Calculations on InAl3PAs3 [Pmm2] (-2% uniaxial strain along [010]) with HSE06 yield a calculated smallest direct gap of 1.945 eV.

With HSE06, we obtain for RaSrMgMoO6 [F-43m] (on the lattice of BaSrMgMoO6) a calculated smallest direct gap of 3.642 eV.

With DD-RSH-CAM+SOC, we obtain for lithium scandium lead oxide (LiScPb$_{2}$O$_{6}$) [R3, rhombohedral] (+1.6% uniaxial strain along [11-20]) a calculated smallest direct gap of 2.816 eV.

With HSE06+D3(BJ), we obtain for Sn$_{4}$HfS$_{4}$Se$_{6}$ [P3m1, trigonal] a calculated smallest direct gap of 1.810 eV.

With evGW@r²SCAN, we obtain for Sr$_{2}$ZnSe$_{2}$F$_{2}$ [P$\bar{4}$m2, tetragonal] (on the lattice of Sr2ZnTe2F2) a calculated smallest direct gap of 3.456 eV.

With HISS, we obtain for SnGeSeTe [R3m, rhombohedral] (+3% biaxial strain in the (0001) plane, other dimensions held) a calculated smallest direct gap of 1.001 eV.

Calculations on Be$_{3}$PbS$_{3}$Se [P3m1, trigonal] with B3LYP yield a calculated smallest direct gap of 1.808 eV.

Calculations on Ba2InTaO6 [Fm-3m] with HSE06 yield a calculated smallest direct gap of 5.969 eV.

Calculations on cesium magnesium hydride (Cs$_{2}$MgH$_{4}$) [I4/mmm, tetragonal] with r²SCAN yield a calculated smallest direct gap of 3.750 eV.

Calculations on sodium calcium lutetium hydride (NaCaLuH$_{6}$) [P$\bar{6}$, hexagonal] (-0.5% biaxial strain in the (0001) plane) with AK13 yield a calculated smallest direct gap of 5.295 eV.

With mBJ, we obtain for Sc$_{2}$S$_{2}$Se [Immm, orthorhombic] a calculated smallest direct gap of 2.092 eV.

Calculations on potassium zinc chloride (K$_{2}$ZnCl$_{4}$) [I4/mmm, tetragonal] (on the lattice of Rb2ZnCl4) with DD-r²SCANH yield a calculated smallest direct gap of 7.147 eV.

With HSE06, we obtain for zinc-blende ZnS [F$\bar{4}$3m, cubic] (-2% uniaxial strain along [001]) a calculated smallest direct gap of 3.344 eV. Measurements on unstrained ZnS (zinc blende, F-43m) find a band gap of 3.68 eV (direct, bulk).

Calculations on indium tantalum niobium oxide (In$_{2}$TaNbO$_{8}$) [P2, monoclinic] with N12-SX yield a calculated smallest direct gap of 5.307 eV.

With TASK, we obtain for 2H-CuAlO$_{2}$ (+2% biaxial strain in the (11-20) plane) a calculated smallest direct gap of 3.159 eV.

With SOGGA, we obtain for K2NiF4-type Ca$_{2}$SiO$_{4}$ (+3% biaxial strain in the (100) plane) a calculated smallest direct gap of 4.887 eV.